Simulation summary

According to r2SCAN+rVV10, ThCrBa₂Te₇ in #62 has a ⟨V_Bader⟩(Ba) of 28.2 Å3, a ⟨V_Bader⟩(Cr) of 12.0 Å3, a ⟨V_Bader⟩(Th) of 22.9 Å3 and a ⟨V_Bader⟩(Te) of 40.1 Å3.

At the r2SCAN level, YbIn in Pm-3m shows a real part ε_1 of the complex permittivity for 633 nm light of 3.2 and an imaginary part of the dielectric function at 633 nm of 18.

According to r2SCAN, Sn₃GaPt₄Sr₂ in #115 has a reflectance at 450 nm of 49 %, a reflectance at 550 nm of 62 %, a reflectance at 633 nm of 64 % and a reflectance at 650 nm of 63 %.

At the r2SCAN level, RhV₂ in #12 shows a density of electronic states at ε_F of 0.81 per eV per atom.

At the r2SCAN level, Ir₄Rh₃ in #139 shows a cell volume per atom of 14.0 A^3/atom.

According to r2SCAN, PtMgCa in #189 has a formation energy of -0.86 eV/atom.

At the r2SCAN level, AlGaO₃ in #155 shows a band gap pressure coefficient of 47.1 meV/GPa, a calculated band-gap deformation potential dE_g/d ln V of -11.6 eV, a calculated volume deformation potential of the minimum direct band gap of -12.1 eV and a bulk modulus B of 246 GPa.

According to r2SCAN, SrRu2O6 in P-31m has a spacing between the uppermost valence band and the next one of like spin of 0.00 eV.